Simulation summary

α-cristobalite SiO2(101) with 4.9 single silanols per nm², band of the rock of CH3 bonded to Si (the 3rd highest in wavenumber of 3 such; one mode per cell) at the reacting site before the step O-SiMe3* + MgCp2 → O-Mg(C5H5)* + Si(C5H5)Me3 (earlier: SiMe3(NMe2) binds at O-H and loses NMe2 as HNMe2), 1.6 nm² cell by DFT-PBEsol (remark: such values missed their lab check in r2SCAN+rVV10; less sure, as it couples to atoms that were held) => vibrational frequency in the harmonic approximation 640 cm⁻¹